metathesis reaction SiF4 + AlH(CH3)2 → SiHF3 + Al(CH3)2F in the gas phase by PBE0-D3(BJ)//ωB97X-D3(BJ) (remark: not checked against measurements) => heat of reaction ΔH at 298 K -52.8 kJ mol⁻¹